Calculated properties

Calculations on Ru on Hf's site in 1T-HfS2 (P-3m1) with DD-RSH-CAM yield a d<sub>NN</sub>(Ru–S) at q = -2 of 2.46 angstrom and a magnitude of the Ru displacement from its lattice site for defect charge -2 of 0.11 angstrom.